Calculated properties

crystal  case  functional  remark  χ (bulk CBM, two-surface average) [eV]
a free-standing (111) film of 5 cation layers cut from monoclinic (P21/c) Hf0.5Zr0.5O2  Hf and Zr in alternate planes, with 3 NH3 taken up on each face per 49 Å² cell  one-shot HSE06 on r2SCAN+rVV10 orbitals and geometries  not checked against measurements; sensitive to the arrangement of H; the k-mesh can miss a band edge  -0.21